DFT results

- Re2S3Te [Pm, no. 6]: HSE06+D3(BJ) Hill-averaged shear modulus G_H 39.84 GPa, Young's modulus (Voigt–Reuss–Hill average) 100.0 GPa, isotropic Poisson ratio (VRH) 0.255
- NiPbO3 [R-3, no. 148]: HISS (remark: doubtful: it relaxed to a cell whose proportions differ from the given one's by over 8%) Hill-averaged shear modulus G_H 17.85 GPa, Young's modulus (Voigt–Reuss–Hill average) 43.47 GPa, elastic stiffness c11 165.9 GPa, elastic stiffness c12 45.87 GPa, elastic stiffness c13 2.24 GPa, elastic stiffness c33 2.99 GPa
- ZrPt2Ni [P4/mmm, no. 123]: SevenNet-l3i5 (machine-learned potential) Hill-averaged shear modulus G_H 61.79 GPa, Young's modulus (Voigt–Reuss–Hill average) 167.7 GPa, elastic stiffness c11 259.2 GPa, elastic stiffness c12 157.7 GPa, elastic stiffness c13 162.0 GPa, elastic stiffness c33 281.5 GPa
- Al7PSb6 [I-4m2, no. 119]: PET-OMAD-S (machine-learned potential) Hill-averaged shear modulus G_H 29.88 GPa, Young's modulus (Voigt–Reuss–Hill average) 75.83 GPa, elastic stiffness c11 100.2 GPa, elastic stiffness c12 23.24 GPa, elastic stiffness c13 41.10 GPa, elastic stiffness c33 81.23 GPa
- cadmium diarsenide [Pna21, no. 33]: DFT-PBEsol Hill-averaged shear modulus G_H 21.04 GPa, Young's modulus (Voigt–Reuss–Hill average) 55.42 GPa, isotropic Poisson ratio (VRH) 0.317, longitudinal sound speed in the polycrystalline material 3.823 km/s, aggregate shear-wave velocity V_S 1.979 km/s
- Ga5P3Sb2 [R3m]: DFT-PBEsol Hill-averaged shear modulus G_H 37.82 GPa, Young's modulus (Voigt–Reuss–Hill average) 95.35 GPa, elastic stiffness c11 119.3 GPa, elastic stiffness c12 43.46 GPa, elastic stiffness c13 32.94 GPa, elastic stiffness c33 140.1 GPa
- Ta2Nb2As5P3 [P1, no. 1]: SevenNet-0 (machine-learned potential) Hill-averaged shear modulus G_H 41.51 GPa, Young's modulus (Voigt–Reuss–Hill average) 113.0 GPa, maximum zone-centre vibrational frequency of the computational cell 312.6 1/cm, mixing energy relative to TaNbAs4 and TaNbP4 in the Cm structure 23.54 meV per atom, isotropic Poisson ratio (VRH) 0.362, longitudinal sound speed in the polycrystalline material 4.918 km/s
- Be6ZnS2Se5 [R3m, no. 160]: PET-OMAD-S (machine-learned potential) Hill-averaged shear modulus G_H 48.50 GPa, Young's modulus (Voigt–Reuss–Hill average) 120.4 GPa, elastic stiffness c11 146.5 GPa, elastic stiffness c12 45.02 GPa, elastic stiffness c13 36.44 GPa, elastic stiffness c33 168.8 GPa
- SrSnWO6 [P312, no. 149]: DFT-PBEsol Hill-averaged shear modulus G_H 40.41 GPa, Young's modulus (Voigt–Reuss–Hill average) 105.9 GPa, elastic stiffness c11 210.4 GPa, elastic stiffness c12 111.7 GPa, elastic stiffness c13 52.09 GPa
- Ba2Zn2SiAl [P-6m2, no. 187]: PET-MAD-S 1.6 (machine-learned potential) Hill-averaged shear modulus G_H 19.65 GPa, Young's modulus (Voigt–Reuss–Hill average) 50.34 GPa, elastic stiffness c11 66.24 GPa, elastic stiffness c12 29.91 GPa, elastic stiffness c13 25.33 GPa, elastic stiffness c33 54.24 GPa
- SrCa2PbTeSe3 [Pm]: DFT-PBEsol Hill-averaged shear modulus G_H 27.64 GPa, Young's modulus (Voigt–Reuss–Hill average) 69.37 GPa, maximum zone-centre vibrational frequency of the computational cell 219.6 1/cm, mixing energy relative to SrCa2PbTe4 and SrCa2PbSe4 in the P2/m structure 22.01 meV per atom, isotropic Poisson ratio (VRH) 0.255, longitudinal sound speed in the polycrystalline material 3.966 km/s
- Nb6CN5 [P-6m2, no. 187]: PET-OMat-S (machine-learned potential) Hill-averaged shear modulus G_H 197.0 GPa, Young's modulus (Voigt–Reuss–Hill average) 486.2 GPa, elastic stiffness c11 548.0 GPa, elastic stiffness c12 173.4 GPa, elastic stiffness c13 147.4 GPa, elastic stiffness c33 726.1 GPa
- Al2In2NP2As [Pm]: GFN1-xTB (tight binding) Hill-averaged shear modulus G_H 24.73 GPa, Young's modulus (Voigt–Reuss–Hill average) 66.19 GPa, maximum zone-centre vibrational frequency of the computational cell 514.0 1/cm, mixing energy relative to Al4NP2As and In4NP2As in the Pm structure -228.7 meV per atom, isotropic Poisson ratio (VRH) 0.338, Vickers hardness (empirical model) 3.735 GPa
- YMoO4 [C2/c]: MACE-MPA-0 (machine-learned potential) Hill-averaged shear modulus G_H 56.55 GPa, Young's modulus (Voigt–Reuss–Hill average) 150.0 GPa, maximum zone-centre vibrational frequency of the computational cell 718.5 1/cm, isotropic Poisson ratio (VRH) 0.326, longitudinal sound speed in the polycrystalline material 6.361 km/s, aggregate shear-wave velocity V_S 3.230 km/s
- Ta3MoN4 [P-6m2, no. 187]: PET-OMAD-S (machine-learned potential) Hill-averaged shear modulus G_H 191.2 GPa, Young's modulus (Voigt–Reuss–Hill average) 479.6 GPa, elastic stiffness c11 558.6 GPa, elastic stiffness c12 191.3 GPa, elastic stiffness c13 189.4 GPa, elastic stiffness c33 683.1 GPa
- Zr4ZnSn [I422]: PET-OMat-S (machine-learned potential) Hill-averaged shear modulus G_H 48.10 GPa, Young's modulus (Voigt–Reuss–Hill average) 124.4 GPa, elastic stiffness c11 150.8 GPa, elastic stiffness c12 63.54 GPa, elastic stiffness c13 80.03 GPa, elastic stiffness c33 154.0 GPa
- Mg4P2O [I4/mmm]: DFT-PBEsol Hill-averaged shear modulus G_H 57.13 GPa, Young's modulus (Voigt–Reuss–Hill average) 140.9 GPa, elastic stiffness c11 177.2 GPa, elastic stiffness c12 28.41 GPa, elastic stiffness c13 54.58 GPa
- Li2ReBr6 [R-3]: rVV10 (remark: not the ground state) Hill-averaged shear modulus G_H 10.50 GPa, Young's modulus (Voigt–Reuss–Hill average) 26.72 GPa, elastic stiffness c11 44.12 GPa, elastic stiffness c12 13.57 GPa, elastic stiffness c13 9.18 GPa, elastic stiffness c33 28.65 GPa
- LaGeTaO6 [P-31c, no. 163]: MACE-MPA-0 (machine-learned potential) Hill-averaged shear modulus G_H 56.49 GPa, Young's modulus (Voigt–Reuss–Hill average) 148.8 GPa, elastic stiffness c11 257.0 GPa, elastic stiffness c12 114.0 GPa, elastic stiffness c13 83.55 GPa, elastic stiffness c33 175.6 GPa
- ZrPb3O8 [C222, no. 21]: SevenNet-l3i5 (machine-learned potential) Hill-averaged shear modulus G_H 20.50 GPa, Young's modulus (Voigt–Reuss–Hill average) 58.07 GPa, maximum zone-centre vibrational frequency of the computational cell 680.0 1/cm, isotropic Poisson ratio (VRH) 0.416, longitudinal sound speed in the polycrystalline material 4.483 km/s, aggregate shear-wave velocity V_S 1.696 km/s
- BeZn3S4 [P-43m, no. 215]: PET-OMat-S (machine-learned potential) Hill-averaged shear modulus G_H 39.32 GPa, Young's modulus (Voigt–Reuss–Hill average) 100.2 GPa, elastic stiffness c11 108.6 GPa, elastic stiffness c12 56.87 GPa, elastic stiffness c44 52.10 GPa, isotropic Poisson ratio (VRH) 0.275
- zirconium monosilicide [Fm-3m, no. 225]: PET-OMAD-S (machine-learned potential) Hill-averaged shear modulus G_H 41.15 GPa, Young's modulus (Voigt–Reuss–Hill average) 110.5 GPa, elastic stiffness c11 300.3 GPa, elastic stiffness c12 26.17 GPa, elastic stiffness c44 12.66 GPa, isotropic Poisson ratio (VRH) 0.343
- Zr2TiAu [P4/mmm]: EAM (force field) Hill-averaged shear modulus G_H 27.15 GPa, Young's modulus (Voigt–Reuss–Hill average) 75.58 GPa, elastic stiffness c11 166.0 GPa, elastic stiffness c12 78.10 GPa, elastic stiffness c13 109.0 GPa, elastic stiffness c33 125.9 GPa
- Na2S3 [Fdd2]: PET-OMat-S (machine-learned potential) Hill-averaged shear modulus G_H 5.93 GPa, Young's modulus (Voigt–Reuss–Hill average) 15.77 GPa, isotropic Poisson ratio (VRH) 0.330, longitudinal sound speed in the polycrystalline material 3.659 km/s, aggregate shear-wave velocity V_S 1.842 km/s, θ_D from the mean sound velocity 205.0 K
- YPd6Si [P4/mmm, no. 123]: MACE-MPA-0 (machine-learned potential) Hill-averaged shear modulus G_H 50.69 GPa, Young's modulus (Voigt–Reuss–Hill average) 137.5 GPa, elastic stiffness c11 200.5 GPa, elastic stiffness c12 129.9 GPa, elastic stiffness c13 138.5 GPa, elastic stiffness c33 225.1 GPa
- RaMg2TeS2 [Immm, no. 71]: DFT-PBEsol Hill-averaged shear modulus G_H 22.95 GPa, Young's modulus (Voigt–Reuss–Hill average) 59.25 GPa, isotropic Poisson ratio (VRH) 0.291, longitudinal sound speed in the polycrystalline material 3.994 km/s, aggregate shear-wave velocity V_S 2.168 km/s
- K2CaTe2 [Ibam, no. 72]: PET-OMAD-S+D3(BJ) (machine-learned potential) Hill-averaged shear modulus G_H 4.79 GPa, Young's modulus (Voigt–Reuss–Hill average) 13.14 GPa, isotropic Poisson ratio (VRH) 0.371, longitudinal sound speed in the polycrystalline material 2.707 km/s, aggregate shear-wave velocity V_S 1.225 km/s, θ_D from the mean sound velocity 121.4 K
- Ni2AuSn [I4/mmm]: PET-OMat-S (machine-learned potential) Hill-averaged shear modulus G_H 35.14 GPa, Young's modulus (Voigt–Reuss–Hill average) 97.53 GPa, elastic stiffness c11 162.9 GPa, elastic stiffness c12 135.4 GPa, elastic stiffness c13 135.9 GPa, elastic stiffness c33 161.7 GPa
- BaSrTa4O12 [P2/m]: SOGGA Hill-averaged shear modulus G_H 62.28 GPa, Young's modulus (Voigt–Reuss–Hill average) 161.2 GPa, maximum zone-centre vibrational frequency of the computational cell 839.7 1/cm, isotropic Poisson ratio (VRH) 0.294, longitudinal sound speed in the polycrystalline material 5.223 km/s, aggregate shear-wave velocity V_S 2.819 km/s
- Sc4GeSe2O [P2/m, no. 10]: MACE-MPA-0 (machine-learned potential) Hill-averaged shear modulus G_H 53.17 GPa, Young's modulus (Voigt–Reuss–Hill average) 131.4 GPa, isotropic Poisson ratio (VRH) 0.236, longitudinal sound speed in the polycrystalline material 5.642 km/s, aggregate shear-wave velocity V_S 3.317 km/s, θ_D from the mean sound velocity 415.2 K
- HfV2O [Cmmm]: MACE-MPA-0 (machine-learned potential) (remark: doubtful: the cell is unstable against strain in DFT) Hill-averaged shear modulus G_H 59.15 GPa, Young's modulus (Voigt–Reuss–Hill average) 156.3 GPa, isotropic Poisson ratio (VRH) 0.321, longitudinal sound speed in the polycrystalline material 5.168 km/s, aggregate shear-wave velocity V_S 2.652 km/s, θ_D from the mean sound velocity 361.6 K
- BaSn3Te4 [Cmmm, no. 65]: PET-MAD-S 1.6 (machine-learned potential) Hill-averaged shear modulus G_H 19.68 GPa, Young's modulus (Voigt–Reuss–Hill average) 50.15 GPa, isotropic Poisson ratio (VRH) 0.274, longitudinal sound speed in the polycrystalline material 3.283 km/s, aggregate shear-wave velocity V_S 1.831 km/s, θ_D from the mean sound velocity 184.7 K